Relaxed structures from a DFT study of an O vacancy holding one H in amorphous In-Mg oxide (In:Mg = 5:1)

They can include metastable forms and reference structures, such as a clean host or a free molecule. Learned potentials proposed many of the starting structures, and made any amorphous part.

A periodic cell (HIn50Mg10O84, charge +1), relaxed in r2SCAN:
145
Lattice="12.3218 0 0 0 12.3218 0 0 0 12.3218" pbc="T T T"
In 3.568 7.404 0.023
O 3.457 5.153 0.113
In 12.204 9.825 0.131
In 1.028 0.693 0.174
Mg 6.847 3.688 0.179
O 1.583 8.004 0.18
O 3.838 10.011 0.256
O 5.525 7.876 0.856
O 10.104 4.204 1.014
O 9.137 7.479 1.01
O 5.374 0.329 1.072
In 12.317 4.011 1.225
O 7.304 10.19 1.238
In 7.206 6.611 1.413
O 0.099 11.495 1.38
O 7.366 2.244 1.451
In 7.527 12.261 1.456
O 12.161 6.151 1.562
In 9.3 9.527 1.707
In 10.981 0.625 1.927
In 3.865 11.341 1.867
O 3.793 2.789 2.011
O 5.854 4.899 1.962
O 2.297 0.332 2.136
O 11.477 8.928 2.052
Mg 10.217 6.091 2.159
O 3.312 7.065 2.221
In 1.234 7.721 2.236
O 9.394 11.638 2.222
In 3.742 4.992 2.272
O 0.11 2.152 2.375
In 8.898 3.236 2.433
In 5.575 1.938 2.681
O 1.753 4.349 2.745
In 4.879 8.37 2.889
O 8.401 5.111 3.035
O 1.907 9.591 3.001
Mg 1.039 11.361 3.161
In 2.121 2.196 3.3
O 4.957 10.4 3.318
O 6.758 0.36 3.399
O 9.733 1.629 3.357
O 6.694 7.363 3.355
O 11.142 4.438 3.831
O 9.268 9.625 3.926
In 6.409 5.154 3.991
O 9.882 7.012 4.002
In 11.225 8.541 4.134
O 11.647 12.222 4.192
O 0.814 7.224 4.255
O 6.227 3.03 4.352
In 0.719 5.077 4.423
In 9.542 11.701 4.413
In 11.2 2.375 4.627
O 4.285 4.986 4.577
O 3.629 1.59 4.746
In 8.077 8.047 4.842
O 4.083 8.207 4.784
In 6.282 11.274 4.77
O 0.918 2.886 5.008
In 9.554 5.245 5.07
In 1.961 9.109 5.079
O 1.895 11.271 5.108
O 9.217 3.245 5.494
O 7.488 5.952 5.63
O 7.985 0.147 5.713
Mg 4.472 3.17 5.679
In 3.384 6.529 5.744
O 12.196 9.387 5.697
O 6.74 9.438 5.758
In 7.473 2.228 5.866
In 0.002 11.475 6.151
In 3.094 0.19 6.291
O 1.679 5.446 6.292
Mg 4.741 9.317 6.335
O 4.895 11.418 6.348
O 10.253 11.118 6.47
O 11.217 1.895 6.748
O 9.19 8.187 6.667
O 10.781 5.25 6.853
O 2.865 8.505 6.91
O 6.031 3.315 7.016
In 0.923 2.515 7.066
O 1.174 0.457 7.313
O 3.11 2.775 7.328
In 6.474 5.391 7.446
O 4.371 6.021 7.542
Mg 10.751 9.275 7.451
In 9.08 12.319 7.63
In 10.037 3.35 7.716
Mg 0.219 5.92 7.655
O 8.39 1.899 7.926
In 7.562 9.108 7.866
In 9.526 6.579 8.101
O 8.44 4.631 8.188
O 11.54 7.525 8.158
O 5.358 9.26 8.226
In 2.707 4.78 8.291
O 12.302 10.333 8.311
O 7.315 7.113 8.364
O 0.671 4.034 8.467
O 7.544 11.162 8.54
In 5.454 11.436 8.511
O 3.45 12.126 8.59
In 3.768 7.859 8.807
O 1.87 6.635 8.975
In 7.059 3.04 9.139
In 3.645 1.803 9.201
O 9.426 9.271 9.152
O 5.731 1.335 9.303
In 0.715 8.52 9.256
In 0.039 12.089 9.326
O 6.052 4.832 9.518
O 10.147 12.26 9.535
H 0.55 1.408 9.776
O 10.612 3.086 9.808
O 2.589 9.211 9.896
O 3.191 3.677 10.02
O 9.327 6.355 10.226
Mg 0.22 3.459 10.329
In 6.918 6.689 10.365
In 8.693 10.812 10.434
O 4.686 6.98 10.564
In 3.123 11.02 10.731
O 5.331 11.145 10.652
Mg 4.602 4.884 10.797
In 9.605 1.495 10.895
O 7.463 8.738 10.922
O 8.168 3.038 11.021
O 11.805 8.249 11.044
In 9.669 8.171 11.119
O 0.982 11.31 11.143
In 9.752 4.576 11.225
O 3.232 0.886 11.271
In 5.705 0.841 11.383
O 11.912 4.915 11.444
O 7.892 0.153 11.552
O 5.285 2.945 11.663
O 7.399 5.497 12.011
Mg 0.225 6.65 11.962
O 10.008 10.084 12.029
O 1.194 2.763 12.128
In 5.962 9.649 12.085
In 3.263 2.952 12.223
O 11.116 1.229 12.257

A periodic cell (HIn50Mg10O84, charge +1), relaxed in HSE06:
145
Lattice="12.3218 0 0 0 12.3218 0 0 0 12.3218" pbc="T T T"
O 11.041 1.203 0.006
In 3.605 7.243 0.044
Mg 6.92 3.65 0.108
O 3.525 5.073 0.143
O 1.669 7.888 0.158
In 12.09 9.898 0.162
In 0.913 0.752 0.283
O 3.859 10.123 0.296
O 5.488 7.889 0.868
O 5.423 0.407 1.029
O 10.143 4.258 0.968
O 9.066 7.481 1.004
In 0.044 4.022 1.19
O 7.276 10.228 1.218
O 7.448 2.274 1.442
In 7.157 6.582 1.43
In 7.529 12.287 1.447
O 12.16 6.145 1.548
O 0.054 11.496 1.45
In 9.233 9.528 1.717
In 3.974 11.451 1.874
In 10.952 0.616 2.014
O 3.793 2.744 2.011
O 5.843 4.852 2.041
O 11.386 8.904 1.998
Mg 10.209 6.142 2.129
O 2.316 0.29 2.169
O 0.21 2.094 2.203
In 1.263 7.668 2.209
In 3.747 4.935 2.311
O 3.324 7.003 2.25
O 9.349 11.649 2.282
In 8.975 3.293 2.392
In 5.654 2.039 2.623
O 1.75 4.327 2.748
In 4.857 8.355 2.896
O 8.405 5.122 3.025
O 1.772 9.508 3.051
Mg 1.069 11.326 3.176
In 2.121 2.167 3.309
O 4.938 10.38 3.31
O 6.676 0.363 3.364
O 9.77 1.709 3.356
O 6.68 7.358 3.359
O 11.136 4.415 3.846
O 9.268 9.601 3.924
In 6.419 5.143 4.027
O 9.884 7.015 4.005
In 11.248 8.53 4.08
O 0.758 7.189 4.22
O 11.61 12.23 4.225
O 6.228 3.019 4.369
In 0.71 5.06 4.417
In 9.543 11.639 4.46
O 4.295 4.968 4.603
In 11.139 2.401 4.727
In 6.266 11.273 4.745
O 3.553 1.595 4.816
In 8.082 8.036 4.84
O 4.055 8.178 4.774
O 0.875 2.865 4.979
In 9.569 5.261 5.074
In 1.912 9.056 5.101
O 1.874 11.217 5.121
O 9.211 3.274 5.528
O 7.496 5.95 5.64
O 7.986 0.156 5.688
Mg 4.465 3.163 5.696
O 6.753 9.435 5.729
O 12.146 9.369 5.695
In 3.398 6.506 5.756
In 7.484 2.236 5.867
In 12.319 11.453 6.157
In 3.083 0.137 6.283
O 1.667 5.467 6.268
Mg 4.738 9.294 6.297
O 4.891 11.368 6.303
O 10.246 11.131 6.504
O 9.174 8.183 6.686
O 11.245 1.959 6.796
O 10.773 5.278 6.866
O 2.864 8.49 6.894
In 0.973 2.529 7.046
O 6.059 3.326 7.009
O 1.149 0.462 7.282
O 3.121 2.873 7.336
In 6.479 5.393 7.455
Mg 10.741 9.267 7.461
Mg 0.228 5.942 7.646
O 4.376 6.04 7.553
In 9.045 12.314 7.642
In 10.056 3.375 7.742
In 7.55 9.095 7.846
O 8.419 1.906 7.914
In 9.526 6.588 8.13
O 8.468 4.639 8.211
O 11.531 7.528 8.209
O 5.352 9.236 8.19
In 2.723 4.818 8.33
O 12.283 10.336 8.337
O 7.33 7.109 8.379
O 0.705 4.052 8.451
O 7.52 11.141 8.517
In 5.422 11.395 8.477
O 3.499 12.224 8.454
In 3.739 7.894 8.812
O 1.866 6.677 8.973
In 3.728 1.851 9.143
In 7.098 3.049 9.128
O 9.398 9.261 9.178
O 5.791 1.349 9.272
In 0.698 8.541 9.297
In 0.03 12.09 9.337
O 6.077 4.821 9.493
O 10.123 12.254 9.541
H 0.529 1.401 9.75
O 10.671 3.064 9.818
O 2.568 9.31 9.839
O 3.245 3.688 10.02
Mg 0.293 3.46 10.301
O 9.334 6.346 10.277
In 6.879 6.715 10.36
In 8.654 10.811 10.424
O 4.663 6.964 10.541
O 5.31 11.113 10.606
Mg 4.695 4.832 10.833
In 3.099 11.041 10.821
In 9.616 1.482 10.9
O 7.431 8.745 10.934
O 8.242 3.076 10.996
In 9.639 8.179 11.136
O 11.801 8.301 11.101
O 3.361 0.889 11.174
In 9.868 4.558 11.174
O 0.954 11.382 11.214
In 5.701 0.811 11.32
O 11.995 4.918 11.422
O 7.888 0.161 11.531
O 5.334 2.92 11.656
O 7.164 5.523 12.008
Mg 0.227 6.671 11.958
O 9.942 10.093 12.039
O 1.24 2.744 12.06
In 5.928 9.649 12.089
In 3.309 2.896 12.198

A periodic cell (HIn50Mg10O84, charge -1), relaxed in r2SCAN:
145
Lattice="12.3218 0 0 0 12.3218 0 0 0 12.3218" pbc="T T T"
In 3.62 7.375 0.014
In 1.206 0.686 0.06
Mg 6.969 3.559 0.115
O 3.559 5.18 0.143
O 1.628 7.903 0.106
In 12.109 9.911 0.101
O 3.869 9.927 0.341
O 5.576 7.823 0.845
O 9.158 7.494 1.004
O 5.287 0.27 1.145
O 10.069 4.168 1.082
O 12.246 11.72 1.216
In 12.318 4.06 1.267
In 10.694 0.859 1.401
In 7.241 6.549 1.446
O 7.248 10.126 1.369
O 7.351 2.26 1.537
In 7.478 12.23 1.464
O 12.127 6.21 1.556
In 9.277 9.53 1.714
O 3.777 2.822 2.044
O 5.811 4.968 2.041
O 11.536 9.053 2.046
In 3.746 11.258 1.974
O 2.23 0.334 2.123
O 9.4 11.622 2.147
Mg 10.199 6.063 2.166
O 3.316 7.123 2.222
In 1.248 7.805 2.16
In 3.728 5.037 2.321
O 0.009 2.167 2.361
In 8.83 3.238 2.649
In 5.533 1.911 2.683
O 1.736 4.393 2.749
In 4.941 8.374 2.868
O 1.901 9.753 2.905
O 8.369 5.215 2.962
Mg 0.829 11.468 3.04
O 9.793 1.521 3.254
In 2.103 2.2 3.264
O 6.778 0.377 3.413
O 6.729 7.402 3.373
O 4.957 10.39 3.37
O 11.164 4.475 3.824
O 9.316 9.654 3.929
In 6.396 5.167 4.033
O 9.914 7.027 4.01
In 11.248 8.565 4.124
O 0.853 7.301 4.176
In 9.605 11.789 4.31
O 11.704 12.228 4.285
In 11.314 2.314 4.435
O 6.124 3.038 4.357
In 0.721 5.124 4.429
O 4.252 5.024 4.61
O 3.616 1.561 4.729
O 4.059 8.224 4.742
In 8.112 8.067 4.838
In 6.336 11.27 4.768
O 0.973 2.889 4.987
O 9 3.277 4.994
In 1.992 9.156 5.012
In 9.563 5.256 5.08
O 1.907 11.279 5.172
O 7.486 5.968 5.642
O 8.024 0.159 5.671
Mg 4.426 3.176 5.679
O 12.231 9.356 5.71
In 7.442 2.234 5.821
In 3.366 6.566 5.772
O 6.756 9.427 5.751
In 12.313 11.427 6.183
In 3.112 0.195 6.304
O 1.633 5.511 6.278
Mg 4.744 9.335 6.295
O 4.932 11.416 6.31
O 10.24 11.094 6.489
O 11.152 2.079 6.589
O 9.188 8.184 6.681
O 10.775 5.256 6.822
O 2.882 8.502 6.881
O 6.021 3.304 7.02
In 0.896 2.519 7.076
O 3.085 2.841 7.253
O 0.958 0.447 7.437
In 6.479 5.364 7.467
Mg 10.724 9.278 7.497
In 9.049 0.001 7.6
O 4.372 6.006 7.555
Mg 0.208 5.925 7.67
O 8.386 1.943 7.811
In 10.071 3.38 7.781
In 7.536 9.105 7.859
O 8.459 4.647 8.095
In 9.511 6.573 8.104
O 11.507 7.511 8.206
O 5.353 9.25 8.189
In 2.684 4.756 8.324
O 7.308 7.108 8.381
O 12.274 10.286 8.384
O 3.411 12.095 8.447
O 0.618 4.068 8.464
O 7.49 11.176 8.503
In 5.402 11.445 8.494
In 3.802 7.823 8.778
O 1.856 6.632 8.948
In 7.023 2.928 9.14
In 3.412 1.765 9.217
O 9.377 9.291 9.159
O 5.587 1.31 9.325
H 1.591 1.841 9.32
In 0.716 8.5 9.3
In 0.035 12.076 9.377
O 6.147 4.791 9.539
O 10.025 12.288 9.527
O 10.579 3.162 9.804
O 2.628 9.124 9.882
O 3.312 3.753 10.043
O 9.322 6.341 10.245
Mg 0.237 3.266 10.353
In 6.961 6.665 10.393
In 8.621 10.863 10.412
O 4.742 6.959 10.543
O 5.257 11.05 10.629
O 12.137 1.221 10.798
Mg 4.7 4.89 10.812
In 3.136 10.866 10.819
O 7.46 8.721 10.947
O 8.204 2.925 10.967
In 9.874 1.484 11.054
In 9.646 8.192 11.107
O 11.779 8.246 11.082
O 1.058 11.124 11.14
In 9.739 4.554 11.275
O 3.231 0.77 11.365
In 5.583 0.764 11.414
O 11.93 4.829 11.478
O 7.655 0.005 11.606
O 5.32 2.89 11.721
Mg 0.204 6.613 11.946
O 7.429 5.425 12.031
O 9.955 10.114 12.006
In 5.991 9.643 12.132
In 3.316 3.031 12.242
O 1.293 2.825 12.3

A periodic cell (HIn50Mg10O84, charge -1), relaxed in HSE06:
145
Lattice="12.3218 0 0 0 12.3218 0 0 0 12.3218" pbc="T T T"
In 3.642 7.249 0.037
In 1.206 0.676 0.059
Mg 7.042 3.525 0.054
O 1.683 7.819 0.103
In 12.023 9.948 0.128
O 3.615 5.119 0.191
O 3.887 10.02 0.411
O 5.528 7.852 0.868
O 10.087 4.197 1.029
O 9.072 7.491 0.973
O 5.347 0.362 1.107
O 12.249 11.741 1.241
In 0.022 4.061 1.261
In 10.698 0.866 1.412
In 7.17 6.523 1.449
O 7.225 10.169 1.35
In 7.501 12.261 1.445
O 7.431 2.298 1.532
O 12.113 6.198 1.536
In 9.222 9.53 1.713
O 11.423 9.018 1.989
In 3.889 11.413 1.96
O 3.784 2.796 2.055
O 5.783 4.947 2.132
Mg 10.167 6.11 2.121
O 2.252 0.306 2.167
O 3.307 7.086 2.247
In 1.251 7.76 2.155
O 9.393 11.635 2.154
O 0.026 2.178 2.349
In 3.725 5.008 2.376
In 5.616 2.013 2.631
In 8.899 3.284 2.644
O 1.736 4.388 2.76
O 8.366 5.242 2.902
In 4.904 8.374 2.884
O 1.707 9.66 3.001
Mg 0.846 11.451 3.063
O 9.825 1.546 3.254
In 2.12 2.192 3.269
O 6.723 0.375 3.373
O 6.71 7.417 3.37
O 4.923 10.391 3.374
O 11.169 4.452 3.839
O 9.309 9.66 3.919
O 9.909 7.035 4.005
In 6.418 5.16 4.07
In 11.256 8.574 4.079
O 0.781 7.262 4.159
In 9.628 11.783 4.31
O 11.713 12.223 4.305
In 11.36 2.307 4.419
O 6.112 3.034 4.371
In 0.719 5.115 4.437
O 4.264 5.022 4.649
O 4.024 8.206 4.742
In 6.352 11.262 4.737
O 3.595 1.576 4.768
In 8.118 8.063 4.824
O 8.943 3.335 4.94
O 1.006 2.877 4.982
In 9.595 5.274 5.082
In 1.934 9.111 5.051
O 1.892 11.246 5.228
O 8.032 0.171 5.632
O 7.5 5.976 5.644
Mg 4.426 3.188 5.698
O 12.176 9.346 5.715
O 6.769 9.421 5.724
In 7.457 2.242 5.798
In 3.373 6.55 5.799
In 3.173 0.156 6.235
In 12.309 11.419 6.21
O 1.62 5.537 6.265
Mg 4.744 9.316 6.265
O 4.965 11.374 6.274
O 11.178 2.17 6.542
O 10.232 11.113 6.503
O 9.175 8.177 6.688
O 10.774 5.28 6.829
O 2.879 8.487 6.876
O 6.056 3.308 7.006
In 0.929 2.528 7.076
O 3.095 2.926 7.28
O 0.842 0.468 7.506
In 6.485 5.367 7.465
Mg 10.719 9.261 7.491
O 4.377 6.026 7.575
In 9.014 12.311 7.594
Mg 0.222 5.931 7.676
O 8.413 1.945 7.78
In 10.091 3.393 7.766
In 7.53 9.097 7.835
O 8.486 4.65 8.091
In 9.508 6.575 8.124
O 5.348 9.235 8.163
O 11.489 7.492 8.256
O 3.454 12.199 8.315
In 2.712 4.783 8.398
O 7.321 7.106 8.382
O 12.245 10.262 8.409
O 0.662 4.075 8.468
O 7.468 11.162 8.485
In 5.372 11.407 8.477
In 3.778 7.841 8.786
O 1.85 6.657 8.958
In 7.053 2.933 9.106
In 3.456 1.805 9.175
O 9.348 9.273 9.174
O 5.614 1.32 9.314
In 0.691 8.505 9.341
H 1.648 1.866 9.356
In 0.007 12.056 9.384
O 6.165 4.773 9.495
O 9.995 12.286 9.529
O 10.643 3.133 9.769
O 2.607 9.186 9.835
O 3.392 3.759 10.08
Mg 0.3 3.231 10.336
O 9.288 6.314 10.304
In 6.923 6.693 10.372
In 8.599 10.858 10.399
O 4.715 6.95 10.533
O 5.212 11.032 10.605
O 12.156 1.202 10.796
O 8.277 2.97 10.925
Mg 4.845 4.841 10.904
O 7.426 8.729 10.95
In 3.103 10.829 10.923
In 9.91 1.475 11.048
In 9.619 8.186 11.119
O 11.765 8.255 11.127
In 9.872 4.524 11.211
O 1.016 11.097 11.174
O 3.22 0.717 11.382
In 5.587 0.74 11.365
O 12.006 4.812 11.456
O 7.641 -0.001 11.587
O 5.358 2.845 11.747
Mg 0.213 6.614 11.944
O 7.054 5.444 12.014
O 9.904 10.113 12.001
In 5.969 9.639 12.137
In 3.347 3.008 12.242
O 1.327 2.802 12.313

A periodic cell (HIn50Mg10O84, charge +1), relaxed in r2SCAN:
145
Lattice="12.3218 0 0 0 12.3218 0 0 0 12.3218" pbc="T T T"
In 1.031 0.694 0.148
O 3.459 5.163 0.083
O 1.558 7.942 0.142
In 12.193 9.83 0.132
Mg 6.725 3.728 0.329
O 3.827 9.931 0.264
O 5.546 7.845 0.846
O 9.161 7.462 1.025
O 5.293 0.262 1.146
O 10.061 4.176 1.137
In 12.256 3.989 1.267
O 7.292 10.15 1.305
In 7.231 6.639 1.436
O 0.053 11.524 1.372
O 7.282 2.229 1.495
O 12.136 6.124 1.525
In 7.461 12.234 1.516
In 9.306 9.527 1.722
In 10.942 0.628 1.927
O 5.863 4.94 1.942
In 3.731 11.228 1.913
O 3.789 2.825 1.976
O 2.256 0.356 2.126
O 11.51 8.934 2.064
In 3.743 5.016 2.238
Mg 10.222 6.071 2.205
O 3.317 7.084 2.198
In 1.236 7.735 2.191
O 9.364 11.638 2.243
O 0.068 2.165 2.437
In 8.787 3.196 2.535
O 1.749 4.375 2.709
In 5.454 1.841 2.781
In 4.893 8.37 2.877
O 1.982 9.65 2.895
O 8.389 5.121 3.065
Mg 0.986 11.378 3.149
In 2.129 2.227 3.249
O 4.964 10.396 3.333
O 9.725 1.612 3.393
O 6.698 7.37 3.376
O 6.769 0.367 3.468
O 11.175 4.464 3.852
O 9.281 9.627 3.944
In 6.402 5.172 3.999
O 9.895 7.023 4.005
In 11.23 8.554 4.147
O 0.849 7.26 4.21
O 11.661 12.221 4.209
O 6.26 3.049 4.327
In 0.756 5.104 4.411
In 9.564 11.709 4.444
O 3.756 1.614 4.612
In 11.288 2.369 4.552
O 4.287 5.001 4.566
O 4.072 8.22 4.766
In 6.299 11.24 4.792
In 8.086 8.048 4.858
O 1.01 2.913 4.979
In 1.991 9.119 5.02
O 1.91 11.261 5.036
In 9.559 5.258 5.061
O 9.183 3.257 5.453
O 7.496 5.959 5.644
O 7.989 0.11 5.747
Mg 4.499 3.202 5.67
In 3.394 6.544 5.749
O 12.24 9.403 5.675
In 7.461 2.187 5.843
O 6.726 9.415 5.776
In 3.137 0.215 6.133
In 0.043 11.478 6.189
O 1.68 5.467 6.285
Mg 4.724 9.317 6.345
O 4.886 11.429 6.362
O 10.282 11.133 6.499
O 11.272 1.94 6.668
O 9.2 8.194 6.676
O 10.787 5.264 6.837
O 2.866 8.491 6.896
In 0.965 2.538 7.036
O 6.054 3.314 7.01
O 1.322 0.501 7.191
O 3.16 2.79 7.293
In 6.499 5.376 7.457
O 4.391 6.011 7.538
Mg 10.755 9.292 7.482
In 9.994 3.351 7.559
Mg 0.227 5.926 7.657
In 9.06 12.285 7.676
O 8.387 1.895 7.891
In 7.55 9.1 7.868
In 9.534 6.582 8.11
O 8.485 4.621 8.225
O 11.534 7.521 8.176
O 5.345 9.253 8.233
In 2.729 4.777 8.271
O 0.02 10.327 8.304
O 7.311 7.107 8.365
O 0.699 4.035 8.469
O 7.495 11.145 8.546
In 5.423 11.424 8.55
O 3.427 12.057 8.72
In 3.776 7.843 8.801
O 1.871 6.616 8.971
In 7.069 3.011 9.149
O 9.404 9.29 9.148
In 3.614 1.767 9.184
H 11.268 1.925 9.23
O 5.713 1.333 9.346
In 0.731 8.524 9.254
In 0.113 12.109 9.365
O 6.091 4.819 9.535
O 10.822 2.72 9.591
O 10.007 12.24 9.613
O 2.611 9.149 9.937
O 3.177 3.658 10.003
O 9.258 6.402 10.234
Mg 0.253 3.553 10.353
In 6.918 6.699 10.376
In 8.601 10.805 10.462
O 4.711 6.958 10.554
In 3.128 10.989 10.735
O 5.333 11.144 10.708
Mg 4.599 4.869 10.768
O 7.452 8.761 10.941
In 9.537 1.427 11.014
O 8.28 3.074 10.995
O 11.793 8.257 11.033
In 9.677 8.219 11.082
O 1.024 11.25 11.202
O 3.188 0.918 11.324
O 11.686 4.924 11.368
In 5.629 0.845 11.457
In 9.545 4.738 11.463
O 7.814 0.151 11.637
O 5.279 2.963 11.663
Mg 0.155 6.624 11.934
O 7.466 5.464 12.046
O 9.986 10.095 12.048
O 1.139 2.819 12.123
In 5.958 9.656 12.133
In 3.233 2.976 12.205
O 11.111 1.309 12.295
In 3.564 7.433 12.309

A periodic cell (HIn50Mg10O84, charge +1), relaxed in HSE06:
145
Lattice="12.3218 0 0 0 12.3218 0 0 0 12.3218" pbc="T T T"
O 11.098 1.298 0.001
In 1.013 0.706 0.118
O 3.549 5.09 0.105
O 1.633 7.769 0.1
In 12.08 9.91 0.14
Mg 6.724 3.729 0.344
O 3.837 10.024 0.29
O 5.525 7.852 0.847
O 9.113 7.479 1.041
O 5.341 0.338 1.12
O 10.067 4.199 1.131
In 12.257 3.997 1.265
O 7.265 10.19 1.298
In 7.207 6.641 1.442
O 0.063 11.56 1.38
O 7.321 2.257 1.521
O 12.112 6.12 1.516
In 7.478 12.263 1.518
In 9.254 9.54 1.726
In 3.829 11.349 1.88
In 10.96 0.64 1.967
O 3.802 2.811 1.99
O 5.879 4.932 1.972
O 11.439 8.947 2.009
In 1.252 7.69 2.144
O 2.272 0.345 2.165
Mg 10.201 6.1 2.2
O 3.338 7.04 2.213
In 3.764 4.984 2.275
O 9.361 11.661 2.258
O 0.074 2.189 2.439
In 8.83 3.223 2.534
O 1.762 4.38 2.71
In 5.5 1.892 2.778
In 4.867 8.374 2.879
O 1.866 9.555 2.922
O 8.402 5.124 3.083
Mg 1.013 11.338 3.134
In 2.127 2.231 3.243
O 4.921 10.399 3.333
O 9.752 1.646 3.406
O 6.687 7.382 3.374
O 6.716 0.348 3.452
O 11.187 4.471 3.884
O 9.272 9.632 3.939
In 6.425 5.177 4.016
O 9.89 7.04 4.016
In 11.243 8.56 4.085
O 0.803 7.232 4.164
O 11.662 12.197 4.207
O 6.28 3.053 4.342
In 0.769 5.103 4.409
In 9.582 11.693 4.458
O 3.758 1.635 4.612
In 11.302 2.399 4.567
O 4.316 4.996 4.582
O 4.057 8.195 4.758
In 6.284 11.238 4.792
In 8.089 8.055 4.858
O 1.03 2.919 4.972
In 1.95 9.05 5.011
O 1.907 11.187 5.014
In 9.576 5.278 5.072
O 9.19 3.286 5.47
O 7.991 0.12 5.72
Mg 4.513 3.204 5.689
O 7.499 5.971 5.652
O 12.201 9.376 5.663
In 7.488 2.203 5.844
In 3.424 6.525 5.769
O 6.716 9.419 5.761
In 3.132 0.187 6.013
In 0.057 11.444 6.178
O 1.686 5.485 6.273
Mg 4.701 9.305 6.326
O 4.862 11.426 6.358
O 10.288 11.16 6.51
O 11.304 1.998 6.662
O 9.173 8.201 6.698
O 10.78 5.295 6.856
O 2.867 8.459 6.876
In 0.998 2.537 7.028
O 6.083 3.322 7.007
O 1.37 0.504 7.082
O 3.173 2.822 7.314
In 6.514 5.373 7.469
Mg 10.749 9.294 7.483
In 10.009 3.367 7.559
O 4.396 5.996 7.556
Mg 0.237 5.949 7.659
In 9.028 12.274 7.674
O 8.403 1.897 7.869
In 7.528 9.087 7.864
In 9.533 6.59 8.127
O 8.503 4.625 8.23
O 11.528 7.532 8.22
O 5.325 9.236 8.213
In 2.728 4.781 8.294
O 0.022 10.332 8.3
O 7.309 7.102 8.383
O 0.717 4.035 8.464
O 7.455 11.13 8.519
In 5.378 11.387 8.551
In 3.752 7.841 8.803
O 3.417 12.056 8.804
O 1.868 6.625 8.963
In 7.096 3.002 9.134
In 3.619 1.763 9.173
H 11.286 1.928 9.211
O 9.373 9.301 9.162
O 5.714 1.344 9.333
In 0.718 8.544 9.29
In 0.163 12.125 9.345
O 6.127 4.797 9.537
O 10.834 2.71 9.576
O 9.935 12.24 9.608
O 2.604 9.182 9.9
O 3.195 3.635 10.007
Mg 0.249 3.553 10.345
O 9.258 6.418 10.255
In 6.91 6.694 10.384
In 8.556 10.82 10.447
O 4.709 6.915 10.535
O 5.347 11.145 10.707
Mg 4.639 4.803 10.757
In 3.113 10.99 10.773
In 9.563 1.421 11.007
O 8.316 3.069 10.976
O 7.423 8.755 10.953
In 9.657 8.242 11.074
O 11.786 8.3 11.085
O 0.998 11.234 11.221
O 11.67 4.922 11.35
In 5.674 0.838 11.421
O 3.142 0.91 11.375
In 9.54 4.742 11.46
O 7.817 0.167 11.64
O 5.3 2.931 11.67
Mg 0.122 6.622 11.925
O 9.921 10.11 12.046
O 1.143 2.834 12.134
O 7.452 5.464 12.054
In 5.936 9.659 12.139
In 3.25 2.941 12.215
In 3.604 7.278 12.32
